First-principles data

We ran DD-PBE0 on interstitial H in amorphous InGaZnO4 (cooled at 270 K/ps) (168-atom sample no. 6, Fermi level at the conduction band minimum, against ½H2) (remark: a learned potential made the glass; the activation energy is too high, to judge by measurements) and found that its combined formation (lowest) and long-range migration energy, E_f + E_b, in the +1 charge state is 0.51 eV.

When an Al atom (bonded to 2 C and Cl, and to O of the surface) of intact adsorbed AlMe2Cl on (101)-oriented α-cristobalite SiO2 with 4.9 × 10¹⁴ surface Si-CH3 groups/cm² (surface coverage 0.61 nm⁻²) is calculated with PBEsol ΔSCF on r²SCAN+rVV10 geometries (remark: its lab check passed, but had no case like this; its calibration, in a metal, may not carry over), the BE(Al 2p3/2) relative to E_vac of the surface prior to adsorption (single-line experimental calibration) is 78.29 eV.